DFT results

HSE06 + SOC predicts that holes in Ca6HfO8 (Fm-3m) has a Seebeck coefficient (1e+18 cm⁻³ doping, 300 K) of 739 μV/K, a Seebeck coefficient (1e+19 cm⁻³ doping, 300 K) of 541 μV/K, a Seebeck coefficient (1e+20 cm⁻³ doping, 300 K) of 345 μV/K and a Seebeck coefficient (1e+21 cm⁻³ doping, 300 K) of 163 μV/K.
HSE06 + SOC gives mobile holes (h⁺) in Mg$_4$V$_2$O$_9$ (#165) a Seebeck coefficient (1e+18 cm⁻³ doping, 300 K) of 670 μV/K, a Seebeck coefficient (1e+19 cm⁻³ doping, 300 K) of 473 μV/K, a Seebeck coefficient (1e+20 cm⁻³ doping, 300 K) of 282 μV/K and a Seebeck coefficient (1e+21 cm⁻³ doping, 300 K) of 117 μV/K.
r2SCAN + SOC predicts that holes in Zn2SnGeN4 (I-4) (remark: The undoped crystal's own electrons and holes change the coefficient by 10 μV/K or more up to 10¹⁸ per cm³ at 900 K, and the second set's often at heavier doping and lower temperature too. Those values hang on the gap, and on giving electrons and holes the same relaxation time. r2SCAN usually makes a gap too narrow. HSE06 gives these bands a gap of 2.03 eV) has a Seebeck coefficient (1e+18 cm⁻³ doping, 300 K) of 663 μV/K, a Seebeck coefficient (1e+19 cm⁻³ doping, 300 K) of 465 μV/K, a Seebeck coefficient (1e+20 cm⁻³ doping, 300 K) of 270 μV/K and a Seebeck coefficient (1e+21 cm⁻³ doping, 300 K) of 101 μV/K.
HSE06 + SOC gives mobile holes (h⁺) in SrAgAs (#194) a Seebeck coefficient (1e+18 cm⁻³ doping, 300 K) of 253 μV/K, a Seebeck coefficient (1e+19 cm⁻³ doping, 300 K) of 128 μV/K and a Seebeck coefficient (1e+20 cm⁻³ doping, 300 K) of 56 μV/K.